DFT results

titanium germanide Ti<sub>2</sub>Ge (space group I4/mcm)
functional: r²SCAN
calculated energy gap: 0.00 eV

bismuth titanium niobium oxide BiTiNbO<sub>6</sub> (space group Pna2<sub>1</sub>)
functional: HSE
calculated energy gap: 3.70 eV

Rb2NdAs5O15 (space group Cc)
functional: DD-r2SCANH
remark: 4f levels left out
calculated energy gap: 7.34 eV

HoFe3B2 (space group P6/mmm)
functional: r2SCAN+rVV10
remark: 4f levels left out
calculated energy gap: 0.00 eV

BaSrMgWO<sub>6</sub> (space group F-43m)
functional: HSE
calculated energy gap: 4.34 eV

ZnSbAs (space group R3m)
functional: rev-vdW-DF2
calculated energy gap: 0.00 eV

ZnBe2Te3 (space group Cc)
functional: r2SCANh
calculated energy gap: 2.88 eV

mercury beryllium telluride Hg<sub>2</sub>BeTe<sub>3</sub> (space group Cmc2<sub>1</sub>)
functional: r2SCANh
calculated energy gap: 1.26 eV